Computed values

We ran DD-PBE0 on HSE06 geometries on the scandium–vacancy complex ($\mathrm{Sc_{Zr}}$–$\mathrm{V_{O}}$) in monoclinic ZrO$_2$ (space group P2$_1$/c) (charge +2, spin 1/2, on the O site with 3 Zr at a mean 2.09 Å, about C1 symmetry, nucleus: Zr with 7 O at 2.05 to 2.36 Å, 2.36 Å from the atom with the most spin) (remark: the isotropic part lacks core polarization) and found that its ⁹¹Zr anisotropic hyperfine coupling constant b (A∥ = a + 2b) is -0.70 MHz.
When the tungsten–vacancy complex ($\mathrm{W_{Hf}}$–$\mathrm{V_{Hf}}$) in ordered Hf$_{0.5}$Zr$_{0.5}$O$_2$ (space group Pc) (polar orthorhombic phase, Hf and Zr in alternate (001) planes, charge -3, spin 1/2, about C1 symmetry, nucleus: Zr with 7 O at 2.04 to 2.27 Å, 3.49 Å from the atom with the most spin) is calculated with PBEsol on HSE06 geometries (remark: hardly checked against measurements for such a metal; the isotropic part lacks core polarization), the ⁹¹Zr anisotropic hyperfine coupling constant b (A∥ = a + 2b) is 0.30 MHz.